Simulation summary

With r²SCAN, we obtain for the (110) surface of TiFeSb [P42/mmc] a surface energy σ of 1.27 J/m². Calculations on a (001) slab of tetragonal BiBrCdO2 [P4mm] with r2SCAN+rVV10 yield a surface energy σ of 0.60 J/m². Calculations on a (320) slab of orthorhombic AlInSb2 [Pna21] with r2SCAN+rVV10 yield a surface energy σ of 0.59 J/m². With r²SCAN, we obtain for a (10-13) slab of hexagonal C5TiW4 [P63/mmc] a surface energy σ of 3.61 J/m². Calculations on the (10-11) surface of BaW6O12 [R-3] with r²SCAN yield a surface energy σ of 0.81 J/m². Calculations on the (20-1) surface of Sr15Cu(O2)16 [C2/m] with r²SCAN yield a surface energy σ of 0.36 J/m². Calculations on a (001) slab of orthorhombic Pt2Re [Immm] with r²SCAN yield a surface energy σ of 2.33 J/m². Calculations on a (100) slab of triclinic Na2O13W4 [P-1] with r²SCAN yield a surface energy σ of 0.22 J/m². With r2SCAN+rVV10, we obtain for a (010) slab of monoclinic IrOsS2SbTe [P21] (remark: may be polar) a surface energy σ of 1.47 J/m². With r2SCAN+rVV10, we obtain for the (101) surface of Ag3AsSe4 [Pmn21] a surface energy σ of 0.39 J/m². With r²SCAN, we obtain for a (109) slab of tetragonal Co5Pt4 [I4/mmm] a surface energy σ of 1.85 J/m². With r2SCAN+rVV10, we obtain for a (010) slab of monoclinic NH4Mo3S6·NH3 [Pm] a surface energy σ of 0.37 J/m². Calculations on the (10-10) surface of Nb2GeC MAX phase [P63/mmc] with r²SCAN yield a surface energy σ of 1.91 J/m². With r2SCAN+rVV10, we obtain for a (001) slab of tetragonal Au2CuTaTe4 [P-42m] a surface energy σ of 0.51 J/m². With r2SCAN+rVV10, we obtain for a (010) slab of triclinic FS7Se8Si7W [P1] (remark: may be polar) a surface energy σ of 0.70 J/m². Calculations on a (100) slab of monoclinic AgCd7Mg8Te16 [Pm] with r²SCAN yield a surface energy σ of 0.27 J/m².